| Formula | System | Theory | Remark | Result |
|---|---|---|---|---|
| yttrium- and germanium-doped Pca2_1 Hf0.5Zr0.5O2 with the two dopants on 12.5% and 6.25% of the cation sites respectively and 3.12% of the O sites vacant for charge compensation | fully relaxed (zero stress), one Hf13Zr13Y4Ge2O62 SQS realization, single ferroelectric domain, Voigt axes 1 ∥ long lattice vector and 3 ∥ P counted from fluorite | HSE06 hybrid DFT | not checked against measurements; functionals disagree widely | piezoelectric stress coefficient e33 -0.94 C m⁻² |
| gadolinium- and scandium-doped Pca2_1 Hf0.5Zr0.5O2 with the two dopants on 3.12% and 3.12% of the cation sites respectively and 1.56% of the O sites vacant for charge compensation | fully relaxed (zero stress), one Hf15Zr15GdScO63 SQS realization, single ferroelectric domain, Voigt axes 1 ∥ long lattice vector and 3 ∥ P counted from fluorite | HSE06 hybrid DFT | not checked against measurements | piezoelectric stress coefficient e33 -1.22 C m⁻²; piezoelectric stress coefficient e31 -1.59 C m⁻²; piezoelectric stress coefficient e32 -1.56 C m⁻²; piezoelectric stress coefficient e15 -0.23 C m⁻²; piezoelectric stress coefficient e24 0.55 C m⁻² |
| Pca2₁ HfO2 with 12.5% Al on cation sites, compensated by vacancies on 3.12% of O sites | (001) layer strained biaxially by +2%, random alloy modelled by a single Hf28Al4O62 SQS, no domain walls, long axis as 1 and polarization direction as 3, fluorite taken as the nonpolar reference | DFT (PBEsol) | not checked against measurements; a more distorted form of the stress-free polar phase is lower | piezoelectric stress coefficient e33 -2.60 C m⁻²; piezoelectric stress coefficient e31 -2.86 C m⁻²; piezoelectric stress coefficient e32 -1.32 C m⁻²; piezoelectric stress coefficient e15 -0.22 C m⁻²; piezoelectric stress coefficient e24 0.41 C m⁻² |
| Pca2₁ HfO2 with 3.12% Sr on cation sites, compensated by vacancies on 1.56% of O sites | (001) layer strained biaxially by 0%, random alloy modelled by a single Hf31SrO63 SQS, no domain walls, long axis as 1 and polarization direction as 3, fluorite taken as the nonpolar reference | DFT (PBEsol) | not checked against measurements | piezoelectric stress coefficient e33 -1.32 C m⁻²; piezoelectric stress coefficient e31 -1.43 C m⁻²; piezoelectric stress coefficient e32 -1.48 C m⁻²; piezoelectric stress coefficient e15 -0.23 C m⁻²; piezoelectric stress coefficient e24 0.59 C m⁻² |
| Pca2₁ HfO2 with 6.25% La on cation sites, compensated by vacancies on 1.56% of O sites | (111) layer strained biaxially by +1%, random alloy modelled by a single Hf30La2O63 SQS, no domain walls, long axis as 1 and polarization direction as 3, fluorite taken as the nonpolar reference | DFT (PBEsol) | not checked against measurements | piezoelectric stress coefficient e33 -1.34 C m⁻²; piezoelectric stress coefficient e31 -1.97 C m⁻²; piezoelectric stress coefficient e32 -1.56 C m⁻²; piezoelectric stress coefficient e15 -0.35 C m⁻²; piezoelectric stress coefficient e24 0.61 C m⁻² |
| wz-ZnO:Li,In with 8.33% Li and 8.33% In as percentages of all cation sites | zero stress, single Zn40Li4In4O48 SQS, monodomain state | r²SCAN+rVV10 | not checked against measurements | piezoelectric stress coefficient e33 1.39 C m⁻²; piezoelectric stress coefficient e31 -0.74 C m⁻²; piezoelectric stress coefficient e15 -0.53 C m⁻²; effective piezoelectric stress coefficient e31,f of a clamped film -1.56 C m⁻² |
| lanthanum- and scandium-doped Pca2_1 HfO2 with the two dopants on 6.25% and 6.25% of the cation sites respectively and 3.12% of the O sites vacant for charge compensation | fully relaxed (zero stress), one Hf28La2Sc2O62 SQS realization, single ferroelectric domain, Voigt axes 1 ∥ long lattice vector and 3 ∥ P counted from fluorite | r²SCAN+rVV10 | not checked against measurements | piezoelectric stress coefficient e33 -1.49 C m⁻²; piezoelectric stress coefficient e31 -1.28 C m⁻²; piezoelectric stress coefficient e32 -1.62 C m⁻²; piezoelectric stress coefficient e15 -0.19 C m⁻²; piezoelectric stress coefficient e24 0.49 C m⁻² |
| gadolinium- and titanium-doped Pca2_1 ZrO2 with the two dopants on 12.5% and 6.25% of the cation sites respectively and 3.12% of the O sites vacant for charge compensation | fully relaxed (zero stress), one Zr26Gd4Ti2O62 SQS realization, single ferroelectric domain, Voigt axes 1 ∥ long lattice vector and 3 ∥ P counted from fluorite | HSE06 hybrid DFT | not checked against measurements; the polar phase is strongly distorted | piezoelectric stress coefficient e33 -0.54 C m⁻²; piezoelectric stress coefficient e31 -0.77 C m⁻²; piezoelectric stress coefficient e32 -0.55 C m⁻²; piezoelectric stress coefficient e15 0.03 C m⁻²; piezoelectric stress coefficient e24 0.70 C m⁻² |
| wz-AlN:Ga,Lu with 16.7% Ga and 16.7% Lu as percentages of all cation sites | zero stress, single Al32Ga8Lu8N48 SQS, monodomain state | HSE06 hybrid DFT | not checked against measurements | piezoelectric stress coefficient e33 1.71 C m⁻²; piezoelectric stress coefficient e31 -0.62 C m⁻²; piezoelectric stress coefficient e15 -0.32 C m⁻²; effective piezoelectric stress coefficient e31,f of a clamped film -1.31 C m⁻² |
| wz-AlN:Ca,Zr with 16.7% Ca and 16.7% Zr as percentages of all cation sites | (0001) monodomain film, in-plane biaxial strain +2%, a single quasi-random Al32Ca8Zr8N48 configuration | r²SCAN+rVV10 | not checked against measurements | piezoelectric stress coefficient e33 2.26 C m⁻²; piezoelectric stress coefficient e31 -0.55 C m⁻²; piezoelectric stress coefficient e15 -0.18 C m⁻²; effective piezoelectric stress coefficient e31,f of a clamped film -1.88 C m⁻² |
| Ga0.75Sc0.25N (wurtzite), Lu content 4.17% of cation sites | zero stress, single Ga34Sc12Lu2N48 SQS, monodomain state | DFT-LDA | not checked against measurements | piezoelectric stress coefficient e33 1.74 C m⁻²; piezoelectric stress coefficient e31 -0.56 C m⁻²; piezoelectric stress coefficient e15 -0.29 C m⁻²; effective piezoelectric stress coefficient e31,f of a clamped film -1.45 C m⁻² |
| yttrium- and silicon-doped Pca2_1 ZrO2 with the two dopants on 6.25% and 3.12% of the cation sites respectively and 1.56% of the O sites vacant for charge compensation | fully relaxed (zero stress), one Zr29Y2SiO63 SQS realization, single ferroelectric domain, Voigt axes 1 ∥ long lattice vector and 3 ∥ P counted from fluorite | DFT-LDA | not checked against measurements; functionals disagree widely | piezoelectric stress coefficient e33 -0.96 C m⁻² |
| polar orthorhombic (Pca21) HfO2 with Y on 3.12% of the cation sites, Gd on 3.12% of the cation sites and compensating vacancies on 1.56% of the O sites | stress-free, one quasi-random Hf30YGdO63 cell, single domain, axis 1 the long one and 3 along the polarization as counted from fluorite | r2SCAN meta-GGA | not checked against measurements | piezoelectric stress coefficient e33 -1.27 C m⁻²; piezoelectric stress coefficient e31 -1.65 C m⁻²; piezoelectric stress coefficient e32 -1.44 C m⁻²; piezoelectric stress coefficient e15 -0.27 C m⁻²; piezoelectric stress coefficient e24 0.58 C m⁻² |
| Pca2₁ HfO2 with 3.12% Ca on cation sites, compensated by vacancies on 1.56% of O sites | (111) layer strained biaxially by +3%, random alloy modelled by a single Hf31CaO63 SQS, no domain walls, long axis as 1 and polarization direction as 3, fluorite taken as the nonpolar reference | DFT (PBEsol) | not checked against measurements; functionals disagree widely | piezoelectric stress coefficient e33 -1.39 C m⁻² |
| polar orthorhombic (Pca21) HfO2 with Lu on 12.5% of the cation sites and Nb on 12.5% of the cation sites | stress-free, one quasi-random Hf24Lu4Nb4O64 cell, single domain, axis 1 the long one and 3 along the polarization as counted from fluorite | HSE06 hybrid DFT | not checked against measurements | piezoelectric stress coefficient e33 -1.48 C m⁻²; piezoelectric stress coefficient e31 -2.56 C m⁻²; piezoelectric stress coefficient e32 -1.72 C m⁻²; piezoelectric stress coefficient e15 -0.44 C m⁻²; piezoelectric stress coefficient e24 0.63 C m⁻² |
| Pca2₁ ZrO2 with 6.25% Ga on cation sites, compensated by vacancies on 1.56% of O sites | (001) layer strained biaxially by +2%, random alloy modelled by a single Zr30Ga2O63 SQS, no domain walls, long axis as 1 and polarization direction as 3, fluorite taken as the nonpolar reference | DFT-LDA | not checked against measurements | piezoelectric stress coefficient e33 -1.96 C m⁻²; piezoelectric stress coefficient e31 -1.68 C m⁻²; piezoelectric stress coefficient e32 -1.82 C m⁻²; piezoelectric stress coefficient e15 -0.35 C m⁻²; piezoelectric stress coefficient e24 0.91 C m⁻² |